DFT results

[DFT (r2SCAN)] Ta3NbC3P2 in P2/m: atomic volume = 12.9 Å³/atom
[DFT (r2SCAN)] Ba2GeSi7O18 in P1: calculated density = 3.29 g/cm^3, decomposition energy (negative if stable) = 44 meV per atom, E_coh = 6.20 eV atom⁻¹
[DFT (r2SCAN)] Cu6TiSi2S9 in Imm2: atomic volume = 17.8 Å³/atom
[hybrid DFT (HSE06)] tin(IV) sulfate in P21/c, element: H: mean hydrogen binding energy at interstitial sites = 0.66 eV, volumetric swelling on hydrogen uptake = 36.3 %, calculated energy gap E_g of the hydrogen-filled host = 5.17 eV
[DFT (r2SCAN)] beryllium aluminum oxide Be2Al6O11 in C2/c: atomic volume = 8.3 Å³/atom
[hybrid DFT (HSE06)] Mg8Mo16O55Te in P1: calculated band gap E_g = 2.70 eV
[DFT (r2SCAN)] lithium lead sulfide Li2PbS2 in P-3m1: magnetic moment = 0.00 μB/atom
[HSE06+D3] InGaO2(OH)2 in P21/m: ΔE_f = -1.57 eV atom⁻¹
[DFT (r2SCAN)] Sc3As2Se in Immm: calculated density = 4.92 g/cm^3, decomposition energy (negative if stable) = -3 meV per atom, E_coh = 5.12 eV atom⁻¹, electronic density of states at the Fermi level N(E_F) = 0.30 per eV per atom
[r2SCAN+rVV10] GdCuHg7Cd3Te4Se8 in P1: calculated density = 7.07 g/cm^3, decomposition energy (negative if stable) = 94 meV per atom, E_coh = 2.48 eV atom⁻¹
[r2SCANh] Ga31SbAs8P24 in R3m: ΔE_f = -0.48 eV atom⁻¹
[DFT (r2SCAN)] rhenium manganese boride Re2MnB6 in Cmcm: ΔE_f = -0.36 eV atom⁻¹
[DFT (r2SCAN)] CmB6 in Pm-3m: ΔE_f = -0.48 eV atom⁻¹
[DFT (r2SCAN)] copper gallium sulfide Cu2GaS3 in Fdd2: calculated density = 4.46 g/cm^3, decomposition energy (negative if stable) = -5 meV per atom, E_coh = 3.83 eV atom⁻¹, electronic density of states at the Fermi level N(E_F) = 0.45 per eV per atom
[r2SCAN+rVV10] PdGaF7 in C2/c: magnetic moment = 0.00 μB/atom
[r2SCAN+U+rVV10] copper(I) perrhenate in Cmcm: calculated density = 6.50 g/cm^3 [observed: CuReO4 (phase not stated): density = 5.7 g/cm³]